{"compound": "ZnN6", "space_group": "P21/c", "system": "-0.75% uniaxial strain along [010]", "method": "r2SCAN+D3(BJ)", "maximum first-shell Zn–neighbour separation r_max [Å]": 2.035, "mean transverse strain ε_trans [%]": 0.257}
{"compound": "ordered Mg₀.₄Zn₀.₆Se₀.₈Te₀.₂", "space_group": "Imm2", "system": "at 8 GPa", "method": "r2SCAN", "maximum first-shell Zn–neighbour separation r_max [Å]": 2.523, "volume change [%]": -10.78}